Calculated properties

Crystal; Symmetry; Functional; Perceptual lightness L*; CIELAB red-green coordinate a*; b* (CIELAB color); C* (CIELAB color)
VCoNiIr; Pmmm; r²SCAN; 86; 0.00; 0.00; 0.00
Rh₂Zn₂Al₇; C2/m; r²SCAN; 82; 0.00; 0.00; 0.00
Ag₂Zn₅; R3̄m; r²SCAN; 88; 3; -2; 3
Rh₄Zn₃Ga; P4/mmm; r²SCAN; 75; -2; -2; 3
YAu2Sb; R3m; r²SCAN; 78; -2; 4; 5
Mg₂Rh₂In; Immm; r²SCAN; 79; -1; 6; 6
SrRh₂Cu; R3m; r²SCAN; 78; 0.00; -2; 2
La₄Au; I4/m; r²SCAN; 85; 0.00; 2; 2
ThCu₂Ge₂; I4/mmm; r²SCAN; 78; -1; 0.00; 1
CaNpP₂; R3̄m; r²SCAN; 66; 1; -4; 4
Mg5Zn2Ga5; C2/m; r²SCAN; 90; -2; -1; 2
BaSn₄; Cmcm; r²SCAN; 88; 0.00; 3; 3
CaAgBi₂; P4/nmm; r2SCAN+rVV10; 71; 26; 3; 26
Mg₄RhAg₂; R3̄m; r²SCAN; 85; 1; 3; 3
Mg₂Ga₂Sn; P4/mbm; r²SCAN; 95; 1; 3; 3
SrSn₂; P3̄m1; r²SCAN; 77; -1; 0.00; 1
Hf₂Ru₅GaSi₂; P4/mbm; r²SCAN; 75; 1; 0.00; 1
Mg2Pd3Ag; P4/mmm; r²SCAN; 82; 3; 5; 5
CaIrZnSi2; I-4m2; r²SCAN; 71; 5; 1; 5
NbCo₂Zn; P4/mmm; r²SCAN; 78; 0.00; 2; 2
Y₃Ir₂PdIn₂Sn; Amm2; r²SCAN; 75; 0.00; 0.00; 0.00
Mg₃In; Pmmm; r²SCAN; 94; 0.00; -1; 1
ordered Zr₀.₂Ti₀.₈Mn; P4/mmm; r²SCAN; 72; 2; -1; 2
Rh₂CuB; Cmcm; r²SCAN; 80; -2; 2; 2